Calculated properties

Within r2SCAN meta-GGA, MgZrN2 [P3m1] (temperature: 300) is found to have a κL along the highest-κ direction at 300 K (r2SCAN, BTE) of 25.07 W/m·K, an average lattice thermal conductivity κL at 300 K without isotope scattering (Boltzmann transport equation, r2SCAN) of 23.31 W/m·K, a four-phonon contribution to the total scattering rate of heat-carrying phonons at 300 K (r2SCAN) of 5 %, a phonon mean free path at which the normalized cumulative κL reaches 0.5 (BTE with r2SCAN, T = 300 K) of 66.2 nm, a κ_lat along the a axis at 300 K from the phonon Boltzmann equation in r2SCAN of 25.07 W/m·K and a b-axis lattice thermal conductivity at 300 K from the Boltzmann transport equation with r2SCAN of 25.07 W/m·K.
gallium(III) nitride [P6_3mc] (temperature: 300, grain: 20) was studied in Boltzmann equation in PET-MAD, on a structure that the potential relaxed and DFT didn't, where its fractional contribution of the wave-like channel to κph at T = 300 K from the BTE using a machine-learning potential (MLP) equals 0.07 %, its fractional four-phonon scattering rate Γ4/Γ_tot of heat-carrying phonons at 300 K from the Boltzmann transport equation (BTE) using an ML interatomic potential equals 6.4 %, its mean free path above which phonons carry half of the heat at 300 K (Boltzmann transport, machine-learned potential) equals 323.2 nm, its aa component of the lattice thermal conductivity tensor at 300 K (phonon Boltzmann equation, ML interatomic potential) equals 213.88 W/m·K, its κL along b at 300 K (BTE, MLIP) equals 213.88 W/m·K and its c-axis phonon thermal conductivity κph at T = 300 K (Boltzmann transport equation, MLFF) equals 213.34 W/m·K. Measurements on GaN (wurtzite, P63mc) find a thermal conductivity of 215 W/(m K) (in the basal plane, low defect density, natural isotopes) and a thermal conductivity of 225 W/(m K) (along c, low defect density, natural isotopes).
Within r2SCAN meta-GGA, Rh2Ir [P6_3/mmc] is found to have a second-largest principal plasma energy ħω_p as a fraction of the largest of 1, a flat-surface solar absorptance of 19 %, a visible light transmission (VLT) at 10 nm film thickness of 10 %, a −ε1/ε2 at 633 nm of 0.95, a R at 633 nm of 79 % and a difference in %R between polarizations (λ = 633 nm) of 7 points.
Within r²SCAN+rVV10, LuPt2CdBi2 [I-42d] is found to have a magnetic moment of 0.00 μB/atom.